Computed values

With r²SCAN, we obtain for a tellurium-on-iodine substitution (Te_I) (site 2 of 4) in RaI4 (P-1) (1 in 24) (remark: doubtful: the cells may differ in a second way, such as a distortion that only some of them made, so their differences needn't come from the stated change) a length of lattice vector a of 6.300 Å, a length of lattice vector b of 8.681 Å, a c lattice constant of 9.438 Å and a ΔV_atom/V_atom of 4.444 %.

With r2SCAN-L, we obtain for Pt8GaCu7 (P2/m) (far pair) an average DOS within approximately ±0.4 eV of the Fermi level of 0.488 states/eV per atom.

With MACE-MPA-0 (machine-learned potential), we obtain for the (110) Hf5Zn3 surface (P4/mmm) (6.8 Å film) a surface formation energy of 1.69 J/m².

With HSE, we obtain for B substituting for C in V4SnC2Se (P-6m2) (1 in 8) an energy of substitution of 0.27 eV.

With r2SCAN+SOC, we obtain for the (100) BaCaZnBi2 surface (Cmc21) (7.1 Å film) (remark: doubtful: it includes the strain energy of another functional's geometry) a surface formation energy of 0.63 J/m².

Calculations on CaTiF6 (Fm-3m) with LDA yield a calculated minimum direct band gap of 4.860 eV.

Calculations on Te substituting for As in MgHgSi2As4 (I-4) (1 in 20) with HSE (remark: doubtful: it includes the strain energy of another functional's geometry) yield an energy of substitution of 1.26 eV.

With r²SCAN, we obtain for MnCo2 (Cmcm) (remark: without LO-TO splitting) a highest optical phonon frequency at Γ of 325 cm^-1.